Simulation summary

At the r2SCAN+rVV10 level, orthorhombic Nb3MnP4 [Pnnm] shows a formation energy of -0.9 eV per atom.